First-principles data

formula & symmetry & experiment & functional & calculated band gap [eV] \\
\hline
orthorhombic AgAlTe$_2$ & Pna2$_1$, orthorhombic & AgAlTe2 (chalcopyrite, I-42d): band gap = 2.27 eV (direct) & HSE06 hybrid DFT & 2.2 \\
2H-WTe2 & P63/mmc & WTe2 (1T', 6-layer polytype): band gap = 0.06 eV (quantum spin Hall monolayer on bilayer graphene/6H-SiC, ARPES) & HSE06 hybrid DFT & 1.4 \\